Simulation summary

| crystal | space group | method | computed energy gap [eV] |
|---|---|---|---|
| C2Cl4S2 | P21/c | DD-RSH-CAM | 5.93 |